Simulation summary

hafnium zirconate (Pc), Ga–H complex (Ga_Hf–H_i), polar orthorhombic, layer-by-layer Hf/Zr ordering on (001), defect charge +1, total spin 1/2, defect point group ≈ C1 by hybrid DFT (HSE06) (remark: a lower, rearranged state exists) → total net spin on gallium atoms 0.00 electrons, total net spin on hydrogen atoms 0.00 electrons, total net spin on hafnium atoms -0.02 electrons, total net spin on oxygen atoms 1.03 electrons, total net spin on zirconium atoms -0.01 electrons
reaction Mo(CH2CHCH2)Cp(CO)2* → Mo(cyclo[CCHCHCHCH])(CH2CHCH2)(CO)2* + H* on Mo(321) precovered with 6.6 CO per nm², surface cell area 1.67 nm² by RPBE//rev-vdW-DF2 (remark: an adsorbate's ring lies on the surface, and has nearly left its metal; the barrier may be far too high, as the path may not begin at the reactant's lowest pose; the barrier may be too low, as DFT didn't follow the whole path) → transition-state energy relative to the adsorbed reactant 1.45 eV
cubic columbium (Im-3m), Ge_Nb at the 1/2⟨111⟩ screw dislocation, 1/2⟨111⟩ dislocation, line along ⟨111⟩, one defect every 8.5 Å along the dislocation by DFT (PBEsol) (remark: the same calculation in r2SCAN missed its lab check in other metals) → segregation energy to the dislocation, sign chosen so that positive means attraction 0.16 eV
elementary step *SiCl2F2 → *SiCl2F + *F on the Ni/Si-terminated (010) facet of NiSi in the cell setting with b < a < c by harmonic transition-state theory on RPBE//rev-vdW-DF2 (remark: the path may rise further; only an estimate, as no saddle converged; the reactant is unbound in this method, so this means little) → log10(k_1/s⁻¹), forward step, T = 200 °C 1.0, log10(k_1/s⁻¹), forward step, T = 300 °C 3.0, log10(k_1/s⁻¹), forward step, T = 400 °C 4.3
h-BN-like Zn0.67Mg0.33O with 4.17% Ti and 4.17% compensating vacancies on the cation sublattice, constrained to be planar, fully relaxed, single Zn28Mg16Ti2O48 SQS by r2SCAN+rVV10 (remark: the same calculation in HSE06 missed its lab check) → theoretical band gap E_g (counting any defect levels) 2.1 eV
a shorted capacitor of polar (Pca21) Hf0.5Zr0.5O2 (001) between Ti-ended TiN(111) electrodes, 8 cation planes thick, ordered alloy, rock-salt TiN strained to fit the film, abrupt single-domain model, polarization counted from cubic fluorite, with Sc in place of all the outermost cations and 1/2 O removed for each outermost cation at its top interface, polarized away from the top interface by TASK on r2SCAN+rVV10 geometries (remark: not checked against measurements; the film became distorted at an interface; the reference film became distorted at an interface) → top-interface CBO shift from the stoichiometric-interface value 1.07 eV
Mg at the Σ7 (0001) twist grain boundary in hcp Ru, 0.75 solute atoms per nm² by RPBE (remark: the same calculation in r2SCAN missed its lab check) → segregation energy at the most stable site, relative to the most stable site in bulk Ru (negative = bound) -0.70 eV
rock salt magnesium monoxide, F–Sc complex (FO–ScMg), charge 0, spin 1, about Cs symmetry, nucleus: O with 5 Mg at 2.02 to 2.14 Å and 1 Sc at 2.19 Å, 2.19 Å from the atom with the most spin, mean of 2 alike by r2SCAN on HSE06 geometries (remark: the ground state is unsure) → ¹⁷O nuclear quadrupole coupling e²Qq/h -0.90 MHz, site spin magnetisation (Voronoi-cell integration) 0.061 electrons